Computed values

At the ωB97X-D3(BJ) level, the gas-phase ligand exchange SiH3N(CH3)2 + Al(N(CH3)2)3 → SiH2(N(CH3)2)2 + AlH(N(CH3)2)2 shows an entropy of the singlet transition state relative to the separated reactants at 298 K and 1 bar of -222.0 J/(mol K) and a ZPE contribution to ΔH‡ relative to the separated reactants on the singlet surface of 11.3 kJ mol⁻¹.
According to ωB97X-D3(BJ), the formation of IrH2(acac)(cod) from Ir(acac)(cod) and H2 by gas-phase oxidative addition (acac: acetylacetonate, cod: 1,5-cyclooctadiene) has an entropy of the singlet transition state relative to the separated reactants at 298 K and 1 bar of -117.1 J/(mol K) and a ZPE contribution to ΔH‡ relative to the separated reactants on the singlet surface of 12.7 kJ mol⁻¹.
At the ωB97X-D3(BJ) level, AlH(CH3)2 + Si2H6 → Al(SiH3)(CH3)2 + SiH4 (silylation, gas phase) shows an entropy of the singlet transition state relative to the separated reactants at 298 K and 1 bar of -170.0 J/(mol K) and a ZPE contribution to ΔH‡ relative to the separated reactants on the singlet surface of 12.5 kJ mol⁻¹.
At the ωB97X-D3(BJ) level, the gas-phase abstraction TiF4 + SiH3 → TiF3 + SiH3F shows a ΔS‡ (298 K, 1 bar, doublet path, vs. separated reactants) of -125.1 J/(mol K) and a zero-point energy correction to the activation enthalpy from separated reactants (doublet pathway) of 7.0 kJ mol⁻¹.
According to ωB97X-D3(BJ), the gas-phase ligand exchange MoH2Cp2 + AlH3 → MoH3Cp + AlH2Cp has a ΔS‡(298 K, 1 bar) from separated reactants on the triplet surface of -132.4 J/(mol K) and a ZPE(TS) − ZPE(separated reactants) for the triplet channel of 4.2 kJ mol⁻¹.
According to ωB97X-D3(BJ), the vapor-phase conversion of TaF5 to Ta((CH3)3CNH)F4 by protonolysis with (CH3)3CNH2 (byproduct HF) has an entropy of the singlet transition state relative to the separated reactants at 298 K and 1 bar of -160.0 J/(mol K) and a ZPE contribution to ΔH‡ relative to the separated reactants on the singlet surface of -2.6 kJ mol⁻¹.
At the ωB97X-D3(BJ) level, the gas-phase metathesis of PtCl2(CO)2 with SiH3N(CH3)2 to form Pt(N(CH3)2)Cl(CO)2 and SiH3Cl shows an entropy of the singlet transition state relative to the separated reactants at 298 K and 1 bar of -210.1 J/(mol K) and a ZPE contribution to ΔH‡ relative to the separated reactants on the singlet surface of 10.0 kJ mol⁻¹.
At the ωB97X-D3(BJ) level, the gas-phase formation of RuHCl(CO)3 and SiH3SiH2Cl from RuCl2(CO)3 and Si2H6 via ligand exchange shows an entropy of the singlet transition state relative to the separated reactants at 298 K and 1 bar of -177.5 J/(mol K) and a ZPE contribution to ΔH‡ relative to the separated reactants on the singlet surface of 7.0 kJ mol⁻¹.